DFT results

Calculations on the (101) face of Zr2Ge in #140 (d_slab = 10.4 Å) with DFT-LDA yield a work function of 3.28 eV. With HSE06 hybrid DFT, we obtain for the (100) surface of Au2Pd3Sn2 in C2/m (9.0 Å film) a work function of 4.59 eV. Calculations on the (100) face of AlNiW in #65 (d_slab = 8.1 Å) with r2SCAN meta-GGA yield a work function of 4.51 eV. Calculations on the (110) face of CoRhHfSc in #216 (d_slab = 8.9 Å) with r2SCAN meta-GGA yield a work function of 4.05 eV. Calculations on the (110) face of Al2NiTa in #123 (d_slab = 4.0 Å) with TASK (remark: doubtful) yield a work function of 4.13 eV. With GGA-PBEsol, we obtain for a film with its surfaces parallel to the (110) planes of Sn2Au3Sb (around 13 Å in thickness, indices relative to the ordered structure's axes) a work function of 4.45 eV. With r2SCAN meta-GGA, we obtain for the (100) face of In2Ag3Ca2 in #12 (d_slab = 15.3 Å) a work function of 3.39 eV. With r2SCAN+rVV10, we obtain for the (110) face of Al2NiIr2Ru3 in #123 (d_slab = 3.9 Å) a work function of 4.96 eV. Calculations on the (100) face of CuAg3 in #129 (d_slab = 5.7 Å) with r2SCAN meta-GGA yield a work function of 4.23 eV. Calculations on the (10-10) face of IrScY in #189 (d_slab = 18.3 Å) with HLE17 yield a work function of 3.07 eV. Calculations on the (100) face of Sn4In2NiSc2 in #65 (d_slab = 6.3 Å) with GGA-PBEsol yield a work function of 4.14 eV. With r2SCAN meta-GGA, we obtain for the (100) face of Cu2BaP2 in #129 (d_slab = 8.5 Å) a work function of 3.89 eV. With r2SCAN meta-GGA, we obtain for the (101) surface of MgLa4Cu in P4/mmm (10.6 Å film) a work function of 2.81 eV. With HSE06 hybrid DFT, we obtain for the (001) face of HgTl2SiTe4 in #121 (d_slab = 17.5 Å) a work function of 5.27 eV. With HSE06 hybrid DFT, we obtain for the (100) face of Sn5In2 in #71 (d_slab = 8.5 Å) a work function of 4.01 eV. Calculations on the (100) face of Sn3RuSr in #107 (d_slab = 4.8 Å) with HSE06 hybrid DFT yield a work function of 3.88 eV. With r2SCAN meta-GGA, we obtain for the (100) face of CuIrBa in #12 (d_slab = 10.6 Å) a work function of 2.44 eV. With HSE06 hybrid DFT, we obtain for a (10-11) film of RhPt (about 9 Å thick ({533} on the underlying cubic axes), with Co for the outermost Pt) (remark: doubtful) a work function of 4.58 eV. Calculations on the (001) surface of Fe2Rh2Pt5 in Fmmm (11.5 Å film) with BEEF-vdW yield a work function of 5.42 eV. Calculations on the (111) face of AgPd3 in #221 (d_slab = 11.3 Å) with BEEF-vdW yield a work function of 5.27 eV. Calculations on the (110) face of CoRhTi4 in #123 (d_slab = 8.5 Å) with GGA-PBEsol yield a work function of 4.14 eV. Calculations on the (110) surface of La2AsSb in P4/mmm (15.7 Å film) with HSE06 hybrid DFT yield a work function of 3.98 eV. Calculations on the (100) face of Ga2In2Ca in #139 (d_slab = 4.6 Å) with HSE06 hybrid DFT yield a work function of 4.08 eV. With HISS, we obtain for the (11-20) face of VTi2ZrN4 in #166 (d_slab = 6.0 Å) a work function of 2.97 eV.